Simulation summary

crystal	space group	case	method	result
SnHgCu<sub>2</sub>Te<sub>2</sub>Se<sub>2</sub>	C2	-	derived from HSE06, and from the study of doping limits (r2SCAN+rVV10, against HSE06's band edges)	span between the two doping limits 0.43 eV
sulvanite NbCu<sub>3</sub>Te<sub>4</sub>	P-43m	gap: HSE06, wavelength: 589, thickness: 500	r2SCAN+rVV10 with independent particles and HSE06's gap, at long wavelengths	long-wave refractive index by independent particles 3.15; long-wave birefringence by independent particles 0.000
RbO<sub>6</sub>	C2/c	-	HSE06	computed band gap 1.0 eV
Ga<sub>4</sub>GeC<sub>4</sub>	P6<sub>3</sub>mc	-	r²SCAN	bulk modulus 154 GPa
Rb<sub>2</sub>Te<sub>5</sub>	C2/m	-	the study of doping limits (r2SCAN+rVV10, against HSE06's band edges)	n-type doping limit below the conduction-band bottom 0.07 eV; p-type doping limit above the valence-band top -0.47 eV
Cu<sub>3</sub>PbO<sub>6</sub>	Cmmm	-	r²SCAN	shear modulus 59 GPa; Young's modulus 160 GPa
Co<sub>4</sub>Fe<sub>5</sub>	I4/mmm	-	r²SCAN	mean energy of a set of vacancies 1.96 eV
Mo<sub>3</sub>W<sub>2</sub>Ta<sub>4</sub>	I4/mmm	-	r²SCAN	formation energy -0.2 eV per atom